Calculated properties

CdTe [F-43m], in shear on (110) along [1-10], other stresses relaxed
functional: r²SCAN
distance between the Cd-Te neighbours that the load stretches most (at 17.5% shear strain): 2.842 Å
distance between the Cd-Te neighbours that the load stretches most (at 21% shear strain): 2.844 Å
distance between the Cd-Te neighbours that the load stretches most (at 24.5% shear strain): 2.847 Å
distance between the Cd-Te neighbours that the load stretches most (at 28% shear strain): 2.850 Å
distance between the Cd-Te neighbours that the load stretches most (at 31.5% shear strain): 2.854 Å
distance between the Cd-Te neighbours that the load stretches most (at 35% shear strain): 2.859 Å